Computed values

- CoGe2(110) (Cmce) grown on InGaP2(100) (P-4m2) [zincblende (110)]: r2SCAN+rVV10 (remark: this method failed a lab check: work of separation) work of separation 1.51 J/m²
- P-421m AgYTe2(001) on P3121 GeO2(10-11): r2SCAN+rVV10 work of separation 0.83 J/m², interface dipole -0.58 eV
- NiAl(110) (Pm-3m) grown on Cu2O(110) (Pn-3m): r2SCAN+rVV10 (remark: this method failed a lab check: work of separation) work of separation 2.28 J/m²
- NbP(001) (I41md) grown on LiZnN(110) (F-43m): r2SCAN+rVV10 (remark: this method failed a lab check: work of separation) work of separation 1.90 J/m²
- P42/mnm TaO2(100) on R-3c Al6Ge5(10-11): r2SCAN+rVV10 (remark: this method failed a lab check: work of separation) work of separation 1.58 J/m²
- WN(10-10) (P-6m2) grown on Pd3S(001) (Cmcm): r2SCAN+rVV10 work of separation 1.55 J/m²
- Cu3VSe4(100) (P-43m) grown on HfO2(001) (P42/nmc): r2SCAN+rVV10 work of separation 0.34 J/m²
- RbIO3(11-20) (R3m) grown on BiAlO3(11-20) (R3c): r2SCAN+rVV10 work of separation 0.67 J/m², interface dipole 0.26 eV
- Y(0001)/rock salt-structured HfC(110) interface: r2SCAN+rVV10 work of separation 4.01 J/m², work of adhesion (at most twice the metal's surface energy) 2.42 J/m², contact angle 0 degrees
- Pb2ZrTiO6(100) (I4mm) [perovskite (110)] grown on LaLuO3(100) (Pnma): r2SCAN+rVV10 work of separation 2.53 J/m², interface dipole -0.41 eV
- CuPd(110)/orthorhombic perovskite-structured LaGaO3(010) interface: r2SCAN+rVV10 (remark: this method failed a lab check: a work of adhesion's change between two substrates) work of separation 1.06 J/m², work of adhesion (at most twice the metal's surface energy) 1.06 J/m², contact angle 117 degrees
- P63mc ZnS(0001)A [4H polytype] on Fm-3m CaF2(111): r2SCAN+rVV10 work of separation 0.71 J/m²
- Co2Al9(101) (P21/c) grown on Bi2Se3(0001) (R-3m): r2SCAN+rVV10 (remark: this method failed a lab check: work of separation) work of separation 0.92 J/m²
- CuInSe2(101) (I-42d) grown on MgGeAs2(101) (I-42d), coincidence cell 2: r2SCAN+rVV10 work of separation 0.80 J/m², interface dipole 0.11 eV
- Si2CN4(100) (Aea2) grown on C(110) (Fd-3m): r2SCAN+rVV10 work of separation 1.93 J/m², interface dipole -0.20 eV
- ScPt3(111) (Pm-3m) grown on SiO2(10-10) (P3221): r2SCAN+rVV10 (remark: this method failed a lab check: work of separation) work of separation 2.13 J/m²
- NiAl(110)/TiO2(110) (rutile type) interface: r2SCAN+rVV10 (remark: this method failed its lab check) work of separation 0.87 J/m², work of adhesion (at most twice the metal's surface energy) 0.87 J/m², contact angle 123 degrees
- Nb(110)/rock salt-structured TiC(110) interface: r2SCAN+rVV10 work of separation 4.57 J/m², work of adhesion (at most twice the metal's surface energy) 4.57 J/m², contact angle 32 degrees
- HfSi2(010) (Cmcm) grown on AlN(11-20) (P63mc): r2SCAN+rVV10 (remark: this method failed a lab check: work of separation) work of separation 2.97 J/m²
- NiPS3(001) (C2/m) grown on GeO2(10-10) (P3121): r2SCAN+rVV10 work of separation 0.25 J/m², shortest distance across 3.21 Å, interface dipole 0.00 eV
- F-43m BeS(110) on I-42d SiO2(110): r2SCAN+rVV10 work of separation 0.62 J/m², interface dipole -0.02 eV
- BP(111)B (F-43m) grown on V2O5(001) (P21/m): r2SCAN+rVV10 work of separation 1.24 J/m², shortest distance across 1.34 Å, interface dipole -2.26 eV
- NbP(001) (I41md) grown on PdGe(111) (Pnma): r2SCAN+rVV10 (remark: the work of separation and contact potential missed their lab checks) work of separation 1.92 J/m², contact potential 0.05 eV
- I41md NbP(001) on R-3m MgCN2(01-12): r2SCAN+rVV10 (remark: this method failed a lab check: work of separation) work of separation 0.47 J/m²
- TaRu(101) (P4/mmm) grown on Pd2Ge(10-10) (P-62m): r2SCAN+rVV10 work of separation 3.58 J/m², shortest distance across 2.50 Å, contact potential -0.07 eV
- Cu2O(110) (Pn-3m) grown on Cu2CdGeTe4(110) (I-42m): r2SCAN+rVV10 work of separation 0.80 J/m², interface dipole -0.17 eV
- NbIr3(111) (Pm-3m) grown on SiO2(10-10) (P3221): r2SCAN+rVV10 (remark: this method failed a lab check: work of separation) work of separation 2.42 J/m²
- 2L-ZnIn2S4 (SG 186): r2SCAN+rVV10 (remark: this method failed a lab check: work of separation) work of separation 0.288 J/m²
- Ga(010)/rock salt-structured HfC(110) interface: r2SCAN+rVV10 work of separation 3.32 J/m²
- Bi4Ge3O12(100) (I-43d) grown on Zr3GeO8(001) (I-42m): r2SCAN+rVV10 work of separation 1.12 J/m², interface dipole -1.08 eV
- AgCuS(010) (Cmcm) grown on Sr3P4(100) (Fdd2): r2SCAN+rVV10 work of separation 1.26 J/m², interface dipole 1.98 eV
- Pt(111)/berlinite-structured AlPO4(10−12) interface: r2SCAN+rVV10 (remark: this method failed a lab check: a work of adhesion's change between two substrates) work of separation 0.73 J/m², work of adhesion (at most twice the metal's surface energy) 0.73 J/m², contact angle 131 degrees